Simulation summary

In the lab, Nb2O5 (phase not stated) shows an electron affinity of 4.25 eV (from conduction band minimum versus vacuum). Within PBE0@PBE, the (100) surface plane of orthorhombic niobium pentoxide (Nb₂O₅) (#59) (9.5 Å thick film) is found to have a CBM depth below vacuum of 3.14 eV.
Within PBE+D3, a sheet of BiSbSTe2 (R3m) (1 layer) (remark: doubtful) is found to have a CBM depth below vacuum of 4.89 eV.
The (112̄0) surface plane of trigonal magnesium phosphide (Mg₃P₂) (#164) (12.4 Å thick film) was studied in DFT-PBEsol, where its CBM depth below vacuum equals 3.40 eV.
laurionite-type HPbOBr(100) surface (7.3 Å thick film) was studied in DFT-PBEsol, where its CBM depth below vacuum equals 3.65 eV.
A sheet of MgZnCl4 (C2/m) (1 layer) was studied in PBE+D3, where its CBM depth below vacuum equals 3.32 eV.
Within DFT-PBEsol, rhombohedral CdZnSeTe(112̄0) surface (#160) (6.4 Å thick film) is found to have a CBM depth below vacuum of 3.89 eV.
An atomically thin sheet of trigonal ordered GaTe₀.₅Se₀.₅ (#164) (2 ML) was studied in PBE0@PBE, where its CBM depth below vacuum equals 3.70 eV.
The (010) surface plane of orthorhombic tantalum(V) nitride (Ta₃N₅) (#63) (10.2 Å thick film) was studied in HSE06@PBE, where its CBM depth below vacuum equals 4.27 eV.